a Ge vacancy with added H near the interface of pseudomorphic Si0.5Ge0.5 on Si(001), 3.5 Å into the Si0.5Ge0.5 from interface 1 by TASK (remark: one site in one model; the same calculation in HSE06 missed its lab check) => 0/-1 trap level above the Si0.5Ge0.5 valence band edge 0.25 eV, -1/-2 trap level above the Si0.5Ge0.5 valence band edge 0.60 eV
Si dangling bond backed by N_2O, with added Cl, in the interface region of Si2N2O on a Si(001) substrate, in the amorphous Si2N2O, 3.5 Å away from interface 1 by HISS (remark: one site in one model; the site was built around H, so may be tight; a lower structure may be missing; not checked against measurements) => energy change on passivation, with atoms exchanged with Cl2 molecules and the Fermi level at the centre of the silicon band gap (negative if energy is released) -2.41 eV, passivation energy with HCl, releasing 1/2 H2 (negative if exothermic, Fermi level at Si midgap) -1.40 eV
4H-SiC in P63mc, C(i)-Ga(Si), 4H polytype, charge 0, spin 1/2, on the quasi-cubic site of Si, about Cs symmetry, nucleus: Si with 5 C at 1.84 to 1.98 Å, 1.97 Å from the atom with the most spin by DD-PBE0 on HSE06 geometries => local spin population from Voronoi analysis 0.048 electrons
Si0.5Ge0.5(100)-(2×1), with one Cl on each dimer atom, etch step Cl(g) → Cl (on its neighbour Si), with none of the surface's bonds parted (the first reaction of Cl• near the Si-Si back bond of (*Ge)(*GeCl)(*Si)SiCl), 1.22 nm² cell by rev-vdW-DF2//r2SCAN+rVV10 (remark: not checked against measurements; its electronic state is in doubt; one random arrangement of the alloy; without the halogen atom's spin-orbit coupling) => reaction energy ΔEr from the isolated reactants to the product -1.72 eV
Fe_4 on single-layer WS2, lowest-lying isomer found, unreacted with the support by DFT (PBEsol) (remark: the same calculation in r2SCAN+rVV10 missed its lab check) => Eb/n relative to isolated adatoms (positive = attractive) 0.86 eV, energy per atom relative to the bulk metal 2.23 eV, binding energy per atom relative to free atoms (positive = bound) 3.43 eV
V_N with F added near the fully strained Al0.25Ga0.75N/GaN(0001) interface, 1.6 Å into the Al0.25Ga0.75N from interface 2, the N face, (000-1), of GaN against Al0.25Ga0.75N by hybrid DFT (HSE06) (remark: one site in one model; this method missed its lab check) => +2/0 trap level above the GaN valence band edge 2.55 eV
amorphous In-Zn mixed oxide with a molar In-to-Zn ratio of 2:1, Zn atom (bonded to 4 O; 3.55 Å from the defect) at an O vacancy holding one H (charge +1; as H on metal; the missing O was bonded to 2 In and 2 Zn; nearest metals Zn at 2.2 Å, Zn at 2.3 Å, In at 2.3 Å, In at 2.6 Å and In at 3.0 Å) by LAK on r2SCAN geometries (remark: such values missed their lab check; a learned potential made the glass) => C_Q(⁶⁷Zn) 8.2 MHz
Sn_6 on H-terminated Si(100)-(2×1), one H per dimer atom, unreacted on the surface by rev-vdW-DF2 (remark: the same calculation in r2SCAN+rVV10 missed its lab check) => energy of the heaped or upright form relative to the flat-lying form -1.71 eV
the aqueous cleavage of the Ge-Si bond of Ge(SiH3)(OH)F-SiH3 (a cluster model of SiGe) by water, 3 further explicit waters, in pure water, associative path by LC-ωPBE-D3(BJ)/SMD//B3LYP-D4 (remark: this method missed its lab check) => G_rel of the reactant complex (RC) at 25 °C, with the infinitely separated reactants set to zero 15.4 kJ/mol, relative free energy ΔG of the adduct IM1 at 25 °C (separated reactants taken as zero) 63.4 kJ/mol, free energy of the second transition state (Ge–Si bond breaking) relative to the isolated reactants at 25 °C 168.2 kJ/mol, Gibbs free energy of the second intermediate (bond cleaved, new group on the central atom) relative to the separated reactants at 25 °C 162.3 kJ/mol, Gibbs free energy of the product complex relative to the separated reactants at 25 °C -5.2 kJ/mol
h-BN in P63/mmc, B(N)-Al(B), at the measured lattice, charge +1, spin 1/2, about Cs symmetry, nucleus: N with 3 B at 1.45 Å, 3.13 Å from the atom with the most spin by DD-PBE0 on HSE06 geometries => isotropic part of the nitrogen-14 hyperfine tensor 2.38 MHz, ¹⁴N dipolar HFCC A_dip (A∥ = A_iso + 2A_dip) 0.85 MHz, CQ(¹⁴N) 0.12 MHz, local spin population from Voronoi analysis 0.015 electrons
monoclinic HfO2 in P21/c, Ta(Hf)-Ca(Hf), charge 0, spin 1/2, about C1 symmetry, nucleus: Ta with 7 O at 1.87 to 2.24 Å, part of the defect, 3.85 Å from the atom with the most spin by DD-PBE0 on HSE06 geometries (remark: transition-metal guests' couplings missed their lab check; this charge is never the stable one; the PAW potential made test molecules' isotropic parts too large; the isotropic part lacks core polarization) => isotropic part a_iso of the ¹⁸¹Ta hyperfine tensor -0.36 MHz
amorphous In-Ga oxide (In:Ga = 1:1), In atom (bonded to 5 O at 2.07 to 2.21 Å), defect-free, quenched sample 7 by DFT (r2SCAN) (remark: such values missed their lab check, which had only other elements; a learned potential made the glass) => ¹¹⁵In quadrupole coupling C_Q (eQV_zz/h) 180 MHz, EFG asymmetry parameter η 0.15
aqueous conversion of [Bi(CH3N5)2(OH)2(H2O)]⁺ (roughly square pyramidal, singlet, ligand bound by 2 ring N, protonated at ring N ×2) to [Bi(CH2N5)(CH3N5)(OH)(H2O)3]⁺ (octahedral, singlet, ligand bound by 2 ring N, protonated at ring N), balanced by liquid water; ligand, in any protonation state: 5-aminotetrazolate by ωB97M-V/SMD//B3LYP-D4 with no outer waters (remark: not checked against measurements) => standard Gibbs energy change at 25 °C 10.1 kJ/mol
AbA BcB-stacked Janus bilayer WSSe (Se-W-S/S-W-Se), +2% equibiaxial strain, bottom-up stacking notation, uppercase anions by HSE06 on r2SCAN+rVV10 geometries (remark: not checked against measurements) => calculated band gap 1.17 eV
SiHCl3 on the clean Ti-terminated TiN(111) surface, coverage 1.08 per nm², reacted: split into SiH (on Ti) and 3 × Cl (on Ti), 3 Si-Cl bonds opened by vdW-DF2 (remark: the same calculation in r2SCAN+rVV10 missed its lab check; other products may be lower) => ΔE_ads, reactive, from the gas phase (exothermic < 0) -7.51 eV
the gas-phase ligand exchange CoCl2 + AlH(CH3)2 → CoHCl + Al(CH3)2Cl by collision-limit rate theory on PW6B95-D3(BJ)//ωB97X-D3(BJ) (remark: not checked against measurements; no saddle was found, and the real rate may be far lower; one step's saddle wasn't found in DFT; the pair may be trapped as a complex) => decadic logarithm of an upper limit on the reaction rate constant in cm³ per molecule per second at 100 °C in the high-pressure limit -9.5, decadic logarithm of an upper limit on the reaction rate constant in cm³ per molecule per second at 200 °C in the high-pressure limit -9.4, decadic logarithm of an upper limit on the reaction rate constant in cm³ per molecule per second at 300 °C in the high-pressure limit -9.4, decadic logarithm of an upper limit on the reaction rate constant in cm³ per molecule per second at 400 °C in the high-pressure limit -9.3
ScAl7N8 in Cm, Nb on Sc's site, an ordered alloy by r2SCAN with HSE06 band edges (remark: such peaks were too low in GaN) => emission peak energy for radiative hole capture in charge state +1 2.43 eV
In in the Σ5 (001) twist grain boundary of FCC Rh, solute coverage of one atom per 0.72 nm² by DFT (PBEsol) (remark: only its sign in r2SCAN was checked against measurements) => Δ(2γ_int) per solute atom in the Rice-Wang model, solute at its most stable site on either fracture surface (negative = embrittling) -0.86 eV
bare monoclinic ZrO2(-111), surface O atom (bonded to 2 Zr, and to S of the adsorbate; 0.2 Å above the adsorbate-free surface's top heavy atom) beside reacted SOCl2 (split into ClOS (on O and Zr) and Cl (on Zr)), coverage 0.75 per nm² by r2SCAN on r2SCAN+rVV10 geometries (remark: other products may be lower) => initial-state Bader charge of O (no core hole) -1.35 e, final-state partial charge on O from Bader analysis, including the charge of the core hole -0.81 e
clean Mo(110) surface, band of the bend of SiH bonded to four Mo (the lower in wavenumber of 2 such; one mode per cell) at the reacting site after the step SiH3* → SiH2* + H* (earlier: SiH4 dissociates at its bond to H), cell area 1.1 nm² by r2SCAN+rVV10 (remark: such values missed their lab check in r2SCAN+rVV10; the product may have lower forms) => wave number (harmonic) 464 1/cm, harmonic wavenumber after deuteration (H → D) 337 1/cm
alpha-GaN, Ge(Ga)-Fe(Ga), charge 0, spin 2, about C1 symmetry, nucleus: N with 1 Ge at 1.83 Å, 2 Ga at 1.95 Å and 1 Fe at 2.10 Å, 2.1 Å from the atom with the most spin by r2SCAN on HSE06 geometries (remark: in a test radical the isotropic part was over 25% off the all-electron value) => isotropic part of the nitrogen-14 hyperfine tensor 3.82 MHz, ¹⁴N dipolar HFCC A_dip (A∥ = A_iso + 2A_dip) 0.67 MHz
sublimation 1/2 Ga2(CH2SiMe3)4(OiPr)2(s) → GaC11H29OSi2(g) (CH2SiMe3 has SMILES C[Si](C)(C)[CH2-]), hypothetical molecular crystal, P-1, primitive cell containing 2 f.u., structure prototype: the In analog by r2SCAN+rVV10//rev-vdW-DF2 (remark: the same calculation in rev-vdW-DF2 missed its lab check on differences between like compounds) => energy of sublimation in the static-lattice approximation 172.6 kJ/mol, subl. enthalpy (298 K, ΔE_static − 2RT approximation) 167.7 kJ/mol
CH3CCH on the Al/Cu-terminated (101) facet of the θ phase of CuAl2 by r2SCAN+rVV10//rev-vdW-DF2 (remark: the same calculation in rev-vdW-DF2 missed its lab check) => ΔE_ads (negative for stable adsorption) -2.13 eV, E_form using CH4 gas and H2 gas as references 3.18 eV
amorphous Si44O66 cell representing SiOₓ at x = 1.5, reaction Si-O + NH3 → Si-NH2 + H-O of one molecule with one Si-O bond, one site chosen for a low TS energy: bond length 1.64 Å, Si under attack bound to 3 O and 1 Si, departing O bound to 2 Si, ∠Si–O–Si = 141° by transition-state theory on r2SCAN+rVV10 (remark: not checked against measurements; the glass is a bond-switching model; may be several orders of magnitude too high; no tunnelling or back reaction) => intrinsic rate constant at 25 °C with the molecule in place at the bond (log10 of the value in s⁻¹) -2.6, common logarithm of the rate per bond in s⁻¹ at sorption equilibrium with 1 bar of gas at 25 °C -3.7